First-principles data

Task: estimate the r2SCAN+U result for GeVO$_4$ in I4$_1$md.
Answer: atomic volume 9.6 Å^3/atom